{"formula": "CSiO4", "sg": "P2_1", "xc": "DFT (PBEsol)", "mean bond length between the C site and its 4 nearest neighbours [Å]": 1.402}
{"formula": "CSi5", "sg": "C2/m", "xc": "DFT-LDA", "mean bond length between the C site and its 4 nearest neighbours [Å]": 1.910}
{"formula": "carbon dioxide (CO2)", "sg": "C2", "xc": "DFT (PBEsol)", "mean bond length between the C site and its 4 nearest neighbours [Å]": 1.394}